Simulation summary

PBEsol+DMFT gives monoclinic CuCl3 (space group #12) (-3.6% uniaxial strain along [001], other dimensions held) a largest screened d-shell local moment in the paramagnetic phase of 0.066 Bohr magnetons, a highest instantaneous on-site magnetic moment of the d electrons of 0.499 Bohr magnetons and a m*/m_band of 1.024.
PBEsol+DMFT predicts that L12 Co3Pt has a largest screened d-shell local moment in the paramagnetic phase of 0.904 Bohr magnetons, a highest instantaneous on-site magnetic moment of the d electrons of 1.670 Bohr magnetons and a m*/m_band of 2.374.
PBEsol+DMFT gives tetragonal ScRhPt2 (space group #123) a largest screened d-shell local moment in the paramagnetic phase of 0.116 Bohr magnetons, a highest instantaneous on-site magnetic moment of the d electrons of 1.216 Bohr magnetons and a m*/m_band of 1.077.
PBEsol+DMFT predicts that rhombohedral LaNi2Si (space group #166) has a largest screened d-shell local moment in the paramagnetic phase of 0.058 Bohr magnetons, a highest instantaneous on-site magnetic moment of the d electrons of 0.990 Bohr magnetons and a m*/m_band of 1.169.
PBEsol+DMFT gives trigonal WVS3Se (space group #156) a largest screened d-shell local moment in the paramagnetic phase of 0.500 Bohr magnetons, a highest instantaneous on-site magnetic moment of the d electrons of 1.820 Bohr magnetons and a m*/m_band of 1.475.
PBEsol+DMFT predicts that tetragonal SrPd2SiAs (space group #107) has a largest screened d-shell local moment in the paramagnetic phase of 0.010 Bohr magnetons, a highest instantaneous on-site magnetic moment of the d electrons of 0.696 Bohr magnetons and a m*/m_band of 1.015.
PBEsol+DMFT predicts that tetragonal La2NiP2 (space group #139) (+3% biaxial strain in the (100) plane, other dimensions held) has a largest screened d-shell local moment in the paramagnetic phase of 0.256 Bohr magnetons, a highest instantaneous on-site magnetic moment of the d electrons of 0.985 Bohr magnetons and a m*/m_band of 1.366.
PBEsol+DMFT gives tetragonal Sr2Fe2OS2Br2 (space group #139) a largest screened d-shell local moment in the paramagnetic phase of 3.846 Bohr magnetons and a highest instantaneous on-site magnetic moment of the d electrons of 3.868 Bohr magnetons.